Calculated properties

Ti5Ir7 in P-3m1
functional: SevenNet-l3i5 (machine-learned potential)
remark: without LO-TO splitting
highest optical phonon frequency at Γ: 355 cm^-1

LuNi2 Laves phase
functional: SevenNet-l3i5 (machine-learned potential)
remark: without LO-TO splitting
highest optical phonon frequency at Γ: 292 cm^-1

CsBiCl6 in R-3m
functional: PBEsol
remark: without LO-TO splitting
highest optical phonon frequency at Γ: 282 cm^-1

Zr2MoSi2 in P4/mbm
functional: PET-OMAD-S (machine-learned potential)
remark: without LO-TO splitting
highest optical phonon frequency at Γ: 424 cm^-1

Ni5FeCo4 in P4/mmm
functional: r2SCAN
remark: without LO-TO splitting
highest optical phonon frequency at Γ: 265 cm^-1

Ba2InSnAs in P21/m
functional: MACE-MPA-0 (machine-learned potential)
remark: without LO-TO splitting
highest optical phonon frequency at Γ: 163 cm^-1

Ti6NiAs2 in P-62m
functional: SevenNet-l3i5 (machine-learned potential)
remark: without LO-TO splitting
highest optical phonon frequency at Γ: 290 cm^-1

RbLiGeF6 in P312
functional: SevenNet-l3i5 (machine-learned potential)
remark: without LO-TO splitting
highest optical phonon frequency at Γ: 565 cm^-1

NiTlTe in C2/m
functional: HSE06
remark: without LO-TO splitting
highest optical phonon frequency at Γ: 246 cm^-1

AuSnP in C2
functional: SevenNet-0 (machine-learned potential)
remark: doubtful: it relaxed to a cell whose proportions differ from the given one's by over 8%; without LO-TO splitting
highest optical phonon frequency at Γ: 393 cm^-1

TaRu2RhAl2 in P4mm
functional: PET-OMat-S (machine-learned potential)
remark: without LO-TO splitting
highest optical phonon frequency at Γ: 394 cm^-1

ZnGeF6 in P-31c
functional: PET-MAD-S 1.6 (machine-learned potential)
remark: without LO-TO splitting
highest optical phonon frequency at Γ: 677 cm^-1